{"formula": "amorphous Na2Si2O5", "case": "one H2 molecule", "xc": "PBE0-D3(BJ) on r2SCAN+rVV10 geometries", "remark": "not checked against measurements; a learned potential made the glass", "ΔE_sol (free gas → lowest-energy site, negative if exothermic, median over 5 cells) [eV]": -0.19}